DFT results

Tin diffusing by the vacancy mechanism in hexagonal tungsten monocarbide [P-6m2, no. 187] (C-site substitutional–vacancy pair, vacancy also on the C site) was studied in RPBE on r²SCAN geometries (remark: not checked against measurements; an upper bound; activation energies built on it missed their lab check), where its migration barrier (within the (001) plane) equals 3.69 eV, its upper bound on the migration barrier (in all three dimensions) equals 5.22 eV and its top of the highest hop in which the guest moves (above the lowest guest-vacancy pair) equals 3.13 eV.